1. Cu2BiO4 [C2/c, no. 15], Sb substitutional on Bi (Sb_Bi), 1 in every 4 substituted: PBEsol (remark: doubtful: it relaxed to a cell whose proportions differ from the given one's by over 8%) substitution energy 0.02 eV
2. YCuS2 [Pnma, no. 62], As substitutional on S (As_S) (4-fold site), 1 in every 16 substituted: MACE-MPA-0 (machine-learned potential) substitution energy 2.10 eV
3. In2Ga2NSb3 [C2, no. 5], S substitutional on N (S_N), 1 in every 4 substituted: LDA (remark: doubtful: it includes the strain energy of another functional's geometry) substitution energy -0.78 eV
4. In3GaS4 [P2/m, no. 10], Te substitutional on S (Te_S) (site 1 of 4), 1 in every 16 substituted: vdW-DF-C09 (remark: doubtful: it includes the strain energy of another functional's geometry) substitution energy 1.23 eV